Within PBEsol, BaCuPS4 [I-4] (biaxial ε_∥ = +1.5%, (001) plane) is found to have a theoretical band gap of 1.92 eV. Cu4HfZrSe6 [Pm] (+0.8% uniaxial strain along [010]) was studied in HSE06+D3(BJ), where its theoretical band gap equals 1.15 eV. Within OFR2, AuCo4Cu5Hf6 [Amm2] (external pressure of 12 GPa) is found to have a theoretical band gap of 0.00 eV. GaBPAs [R3m] (+2.4% biaxial strain in the (0001) plane, other dimensions held) was studied in HSE06, where its theoretical band gap equals 1.57 eV. Within evGW0@PBEsol, Ag4BrCl2I [Aem2] is found to have a theoretical band gap of 1.99 eV. Within HISS, B3N2As [R32] is found to have a theoretical band gap of 2.33 eV. Within LDA, AgInSn [P4mm] (external pressure of 4 GPa) is found to have a theoretical band gap of 0.00 eV. CrPd3 [I4/mmm] (-2.4% biaxial strain in (001), no Poisson relaxation) was studied in rMS-RPBEl, where its theoretical band gap equals 0.00 eV. trimagnesium dinitride [R-3c] was studied in HSE06, where its theoretical band gap equals 2.35 eV. Measurements on Mg3N2 (anti-bixbyite, Ia-3) find a band gap of 2.8 eV. Within HISS, C3Hf2Mo2 [R-3m] is found to have a theoretical band gap of 0.00 eV. Within HSEsol, Ca2PtCuAl4 [Amm2] (on the lattice of Ba2PtCuAl4) is found to have a theoretical band gap of 0.00 eV. C4H5N3O5 [P-1] (external pressure of 3 GPa) was studied in HSE06+D3(BJ), where its theoretical band gap equals 3.43 eV.